Formula & Case & Method & Remark & Result \\
\hline
CNC(CH2)NC* dissociation into CH2CNC* and CN* on O-precovered Ru(0001) (9.8 O/nm²) & supercell area of 1.02 nm² & RPBE//rev-vdW-DF2 & the top lies below the separated reactants or products & activation energy from the adsorbed reactant 1.16 eV; reverse barrier referenced to the products adsorbed separately -0.67 eV; change in apparent activation energy relative to the clean surface, both measured from the gas phase 1.30 eV \\
HCN* → CH* + N* on Ir(111) at a CH precoverage of 5.8 nm⁻² & supercell area of 1.03 nm² & optB88-vdW//rev-vdW-DF2 & the same calculation in rev-vdW-DF2 missed its lab check on clean surfaces' barriers & activation energy from the adsorbed reactant 1.46 eV; reverse barrier referenced to the products adsorbed separately 1.80 eV; apparent activation energy relative to the gas-phase reactant 0.57 eV; change in apparent activation energy relative to the clean surface, both measured from the gas phase 0.91 eV \\
the reaction cyclo[CH(O)CHCHCHCHCH]* → cyclo[CCHCH(O)CHCHCH]* + H* on Mo(321) & - & r2SCAN+rVV10//rev-vdW-DF2 & the same calculation in rev-vdW-DF2 missed its lab check & activation energy from the adsorbed reactant 1.21 eV \\
PF2* → PF* + F* on Rh(111) & - & RPBE//rev-vdW-DF2 & - & activation energy from the adsorbed reactant 0.91 eV \\
the reaction Ru(tmm)(CO)3* → Ru(CO)3* + tmm* on Al-terminated RuAl(100) & tmm: trimethylenemethane & optB88-vdW//rev-vdW-DF2 & the same calculation in rev-vdW-DF2 missed its lab check; DFT didn't follow the whole path & activation energy from the adsorbed reactant 0.27 eV; apparent activation energy relative to the gas-phase reactant -1.43 eV \\
decomposition Ni(CH2CHCH2)* → Ni(CH2CCH2)* + H* over Ni-terminated δ-Ni2Si(100), indexed with b < a < c & - & optB88-vdW//rev-vdW-DF2 & the same calculation in rev-vdW-DF2 missed its lab check; the barrier may be too low, as DFT didn't follow the whole path & activation energy from the adsorbed reactant 1.00 eV \\
CH3CH2CH3(a) → CH3CH2CH2(a) + H(a) on the Si-terminated (111) face of NiSi2 & - & r2SCAN+rVV10//rev-vdW-DF2 & the same calculation in rev-vdW-DF2 missed its lab check & activation energy from the adsorbed reactant 1.52 eV; apparent activation energy relative to the gas-phase reactant 1.23 eV \\
HCHO(a) → CH2(a) + O(a) on the Si-terminated (110) face of Mo5Si3 & - & optB88-vdW//rev-vdW-DF2 & the same calculation in rev-vdW-DF2 missed its lab check & activation energy from the adsorbed reactant 1.03 eV; apparent activation energy relative to the gas-phase reactant -0.90 eV \\
Al(CH3)3Br(ads) → Al(CH3)2Br(ads) + CH3(ads) on Al3Ti(110) with Al termination & - & r2SCAN+rVV10//rev-vdW-DF2 & the same calculation in rev-vdW-DF2 missed its lab check; only an estimate, as no saddle converged; further bonds break past the saddle & activation energy from the adsorbed reactant 0.38 eV \\
surface reaction CH3O(ads) → HCHO(ads) + H(ads) on ScSi(010) with mixed Sc/Si termination (c < a < b) & - & RPBE//rev-vdW-DF2 & - & activation energy from the adsorbed reactant 1.40 eV \\
reaction cyclo[CH2CH2CHCHCH]* → CpH* + H* on Si-terminated C49-TiSi2(021) (axes a < c < b) & - & RPBE//rev-vdW-DF2 & - & activation energy from the adsorbed reactant 0.99 eV \\
CH3CH2CH2CH2(a) → CH3CH2CH2CH(a) + H(a) on the Si-terminated (111) face of CoSi2 & - & RPBE//rev-vdW-DF2 & - & activation energy from the adsorbed reactant 0.82 eV \\
reaction Ta((CH3)3CN)(N(CH3)2)2(NH2)* → Ta((CH3)3CN)(HN(CH3)2)(N(CH3)2)(NH)* on N-terminated ε-TaN(10-11) & - & RPBE//rev-vdW-DF2 & - & activation energy from the adsorbed reactant 0.41 eV \\
the reaction CHCHCHCHCCH* → CHCHCHCCH* + CH* on Al-terminated θ-CuAl2(001) & - & rev-vdW-DF2 & this method missed its lab check; the surface itself rearranges & activation energy from the adsorbed reactant 1.22 eV \\
WF2(a) → WF(a) + F(a) on the Si-terminated (112) face of the tetragonal polymorph of WSi2 & - & rev-vdW-DF2 & this method missed its lab check & activation energy from the adsorbed reactant 0.04 eV \\
Al(C2H5)2Cl* dissociation into Al(C2H5)Cl* and C2H5* on the Al/Rh-terminated RhAl(110) surface & - & optB88-vdW//rev-vdW-DF2 & the same calculation in rev-vdW-DF2 missed its lab check & activation energy from the adsorbed reactant 0.34 eV; apparent activation energy relative to the gas-phase reactant -1.43 eV \\
CC(O)C(O)O* → CCO* + CO2* on Cu(111) & - & optB88-vdW//rev-vdW-DF2 & the same calculation in rev-vdW-DF2 missed its lab check & activation energy from the adsorbed reactant 0.09 eV \\
the reaction SiHCl2* → SiCl2* + H* on Si-terminated hexagonal MoSi2(10-11) & - & optB88-vdW//rev-vdW-DF2 & the same calculation in rev-vdW-DF2 missed its lab check; the saddle is mainly another motion than the bond's breaking & activation energy from the adsorbed reactant 0.01 eV \\
reaction SiBr4* → SiBr3* + Br* on Si-terminated ZrSi2(021) (axes c < a < b) & - & r2SCAN+rVV10//rev-vdW-DF2 & the same calculation in rev-vdW-DF2 missed its lab check & activation energy from the adsorbed reactant 0.26 eV; apparent activation energy relative to the gas-phase reactant -0.24 eV \\
reaction Pt(CH3C(O)CHC(CH2)O)(acac)* → Pt(acac)* + CH3C(O)CHC(CH2)O* on Si-terminated PtSi(011) (axes b < a < c) & acac: acetylacetonate & RPBE//rev-vdW-DF2 & the barrier may be far too high, as the path may not begin at the reactant's lowest pose & activation energy from the adsorbed reactant 0.57 eV \\
CCHCC* dissociation into CHC* and C2* on the Al/Co-terminated CoAl(110) surface & - & rev-vdW-DF2 & this method missed its lab check & activation energy from the adsorbed reactant 1.19 eV \\
the reaction Al(dmap)* → Al* + dmap* on Al/Ni-terminated NiAl(110) & dmap: 1-dimethylamino-2-propoxide & r2SCAN+rVV10//rev-vdW-DF2 & the same calculation in rev-vdW-DF2 missed its lab check; DFT didn't follow the whole path & activation energy from the adsorbed reactant 2.07 eV \\
CH3N(C)CHCN(CH2)CH3* → CH3N(C)CHCN(CH)CH3* + H* on Co(0001) & - & RPBE//rev-vdW-DF2 & - & activation energy from the adsorbed reactant 0.57 eV \\
dissociation of adsorbed SiClI into adsorbed SiCl and an adsorbed I atom on Si-terminated MnP-type RhSi(011) (axes b < a < c) & - & r2SCAN+rVV10//rev-vdW-DF2 & the same calculation in rev-vdW-DF2 missed its lab check & activation energy from the adsorbed reactant 0.36 eV \\
TaI4(a) → TaI3(a) + I(a) on the Si-terminated (10-12) face of TaSi2 & - & rev-vdW-DF2 & this method missed its lab check & activation energy from the adsorbed reactant 0.02 eV \\
reaction NiCp(NO)* → Ni(cyclo[CCHCHCHCH])(NO)* + H* on Ni/Si-terminated NiSi(111) & - & optB88-vdW//rev-vdW-DF2 & the same calculation in rev-vdW-DF2 missed its lab check & activation energy from the adsorbed reactant 1.76 eV; apparent activation energy relative to the gas-phase reactant -1.10 eV \\
the reaction MoCp2* → Mo(cyclo[CCHCHCHCH])(Cp)* + H* on Mo/N-terminated β-Mo2N(001) & - & r2SCAN+rVV10//rev-vdW-DF2 & the same calculation in rev-vdW-DF2 missed its lab check & activation energy from the adsorbed reactant 0.19 eV \\
C6* (ring) → C6* (chain) on NbSi2(10-12) (Si-terminated) & chain-C6: a chain of bare carbon atoms, ring-C6: a ring of bare carbon atoms & rev-vdW-DF2 & this method missed its lab check; the surface itself rearranges & activation energy from the adsorbed reactant 0.48 eV \\
the reaction SiCl2OC(CH3)(CHC(CH3)(O))* → SiClOC(CH3)(CHC(CH3)(O))* + Cl* on Si-terminated IrSi(011) (axes b < a < c) & - & r2SCAN+rVV10//rev-vdW-DF2 & the same calculation in rev-vdW-DF2 missed its lab check & activation energy from the adsorbed reactant 0.17 eV \\